Calculated properties

Q: What does Boltzmann equation in r²SCAN+rVV10 give for Ge6W8Mo3As6Te5Se2S15 [P3] (temperature: 300)?
A: The mean lattice thermal conductivity in r2SCAN with dispersion forces at 300 K is 32.1 W/(m K), the mean width of the phonons, as a share of their frequency, at 300 K by the Boltzmann equation in r2SCAN is 0.32 % and the share of the lattice thermal conductivity that is tunnelling between modes at 300 K by the Boltzmann equation in r2SCAN is 2.00 %.

Q: What does Boltzmann equation in r²SCAN+rVV10 give for HgIn2S4 [Fd-3m] (temperature: 300)?
A: The mean lattice thermal conductivity in r2SCAN with dispersion forces at 300 K is 1.8 W/(m K), the lattice thermal conductivity in its worst direction at 300 K by the Boltzmann equation in r2SCAN is 1.76 W/(m K), the ratio of the best direction's lattice thermal conductivity to the worst's at 300 K by the Boltzmann equation in r2SCAN is 1.00, the mean width of the phonons, as a share of their frequency, at 300 K by the Boltzmann equation in r2SCAN is 3.70 % and the share of the lattice thermal conductivity that is tunnelling between modes at 300 K by the Boltzmann equation in r2SCAN is 16.00 %.